{"compound": "gas-phase dissociative electron attachment e⁻ + VH(OEt)3 → VH(OEt)2⁻ + OEt", "method": "PBE0-D3(BJ)//ωB97X-D3(BJ)", "remark": "not checked against measurements; a structure keeps a stray imaginary mode", "E_th (thermochemical, 0 K) [eV]": 2.46}
{"compound": "oxidative addition Pt(CH3)2(CO)2(g) + H2O(g) → PtH(CH3)2(OH)(CO)2(g)", "method": "transition-state theory with Eckart tunneling on ωB97M-V//ωB97X-D3(BJ)", "remark": "this method missed its lab check on rates; may be far slower at low pressure", "log₁₀ reaction probability per collision (100 °C, high-pressure limit)": -44.8, "log₁₀ reaction probability per collision (200 °C, high-pressure limit)": -36.4, "log₁₀ reaction probability per collision (300 °C, high-pressure limit)": -30.8, "log₁₀ reaction probability per collision (400 °C, high-pressure limit)": -26.8}
{"compound": "gaseous MoCl4(NH2)", "system": "name: amidotetrachloromolybdenum", "method": "G0W0@ωB97X-D3(BJ)//ωB97X-D3(BJ)", "remark": "not checked against measurements", "binding energy of occupied level 19 counted down from the HOMO, degenerate levels counted once [eV]": 24.5, "binding energy of occupied level 20 counted down from the HOMO, degenerate levels counted once [eV]": 25.2, "binding energy of occupied level 21 counted down from the HOMO, degenerate levels counted once [eV]": 27.6}
{"compound": "theta-Al2O3", "space_group": "C2/m", "system": "Ga on Al's site next to N on O's site, charge 0, spin 1/2, on the Al site with 4 O at a mean 1.77 Å and the O site with 3 Al at a mean 1.79 Å, about C1 symmetry, nucleus: O with 3 Al at 1.75 to 1.88 Å, 2.72 Å from the atom with the most spin", "method": "HSE06", "¹⁷O isotropic hyperfine coupling constant [MHz]": -2.38, "A_dip(¹⁷O) (A∥ = A_iso + 2A_dip) [MHz]": -2.78, "quadrupolar coupling constant χ of oxygen-17 [MHz]": 2.98, "η_EFG": 0.15, "integrated spin magnetization in the atom's Voronoi volume [electrons]": 0.013, "PAW-sphere p spin population of the atom [electrons]": 0.012}